Simulation summary

Task: estimate the DFT-LDA result for a sheet of BiSb5SeTe8 (Cm) (2 layers) (remark: doubtful).
Answer: CBM depth below vacuum 4.6 eV

Task: estimate the r2SCAN+SOC result for a neutral Zn-on-Ga antisite in VZn2Ga (P4/mmm) (32-atom cell).
Answer: D(E) averaged from about 0.4 eV below to about 0.4 eV above EF 0.329 states/eV per atom

Q: What does DFT (r2SCAN) give for the (100) facet of Cr2As (#129) (10.5 Å film)?
A: The D(E) averaged from about 0.2 eV below to about 0.2 eV above EF is 0.490 states/eV per atom, the DOS spin polarization near EF is 34.75 % and the largest local magnetic moment (spin contribution) is 3.712 μB.

Task: estimate the HSE12s result for an ultrathin sheet of W2Mo3S2Se8 (#8) (1 layer).
Answer: calculated VBM–CBM gap 1.9 eV

Q: What does AM05 give for trirutile ZnTa2O6?
A: The calculated direct band gap is 2.749 eV.
In the lab, ZnTa2O6 (Pbcn) shows a band gap of 4.36 eV.

Q: What does WC give for the (10-10) surface of delafossite AgInO2 (R-3m) (4.7 Å film)?
A: The calculated VBM–CBM gap is 0.0 eV.
As measured, bulk AgInO2 (R-3m) has a band gap of 2.0 eV.

Q: What does rVV10 give for YSiTe3 (#162)?
A: The ΔHf is -0.7 eV per atom.

Q: What does r2SCAN-L give for MnWB4 (#11)?
A: The D(E) averaged from about 0.4 eV below to about 0.4 eV above EF is 0.415 states/eV per atom, the DOS spin polarization near EF is 8.97 % and the largest local magnetic moment (spin contribution) is 2.205 μB.

Task: estimate the hybrid DFT (HSE06) result for the (110) facet of Ti5MnRh4 (#123) (8.4 Å film) (remark: doubtful: it includes the strain energy of another functional's geometry).
Answer: E_surf 2.3 J/m²

Q: What does DFT (r2SCAN) give for the (11-20) facet of BaPbF6 (#148) (7.4 Å film)?
A: The ionization energy is 9.8 eV.

Task: estimate the r2SCAN+rVV10 result for neutral Sb_{Al} (next to 4 As) in Al5As4Sb (#44) (30-atom cell, from the pure elements).
Answer: formation energy E_f 2.9 eV

Q: What does DFT (PBEsol) give for C_{O} (4-fold site) in wolframite-type InVO4 (1 in 32)?
A: The calculated ε(lowest unoccupied) − ε(highest occupied) is 0.846 eV.

Q: What does DFT (PBEsol) give for the (11-20) facet of NdAlH6 (#166) (15.7 Å film) (remark: doubtful)?
A: The ionization energy is 4.8 eV.

Q: What does DFT (PBEsol) give for P_{Se} in MgCd2SeTe2 (#5) (1 in 4)?
A: The lattice parameter a is 7.534 angstrom, the lattice constant b is 4.442 angstrom, the c-axis length is 10.01 angstrom, the average nearest-neighbor distance at the 4-coordinate dopant site is 2.518 angstrom and the relative change in volume per atom is -1.002 %.

Q: What does hybrid DFT (HSE06) give for neutral V_{Sr} (site 1 of 2) in KSr2InBr6 (#146) (30-atom cell, from the pure elements) (remark: doubtful: it includes the strain energy of another functional's geometry)?
A: The formation energy E_f is 4.7 eV.

Q: What does HSE12 give for the (110) facet of Mg2Y2Cu (#72) (11.5 Å film)?
A: The work function is 3.4 eV.

Task: estimate the DFT (PBEsol) result for CaZrIr2 (#123).
Answer: bulk modulus B0 131 GPa

Q: What does DFT-LDA give for an ultrathin sheet of Zr2TiSe6 (#162) (1 layer) (remark: doubtful: the gap is so narrow that the bands may be crossed or inverted)?
A: The calculated direct band gap is 0.543 eV.

Q: What does HSE12s give for the (0001) facet of Pt3Sn (#194) (9.2 Å film)?
A: The D(E) averaged from about 0.2 eV below to about 0.2 eV above EF is 0.384 states/eV per atom.

Task: estimate the r2SCAN+D4 result for neutral Li_{i} in LiOH (#129) (48-atom cell, from the pure elements) (remark: doubtful: it includes the strain energy of another functional's geometry).
Answer: formation energy E_f 1.0 eV

Q: What does DFT (r2SCAN) give for Y2Ni6Al3Tl (#12)?
A: The ΔHf is -0.5 eV per atom.

Q: What does rev-vdW-DF2 give for a sheet of HgBr2 (P-3m1) (3 layers)?
A: The CBM depth below vacuum is 5.5 eV.

Task: estimate the hybrid DFT (HSE06) result for Cs2MoO2S2 (#15).
Answer: minimum atomic pair distance r_min 1.736 angstrom

Task: estimate the DFT-LDA result for Bi substituting for Te in AgCd2AlTe4 (I-42m) (1 in 16) (remark: doubtful: it includes the strain energy of another functional's geometry).
Answer: substitution energy 1.7 eV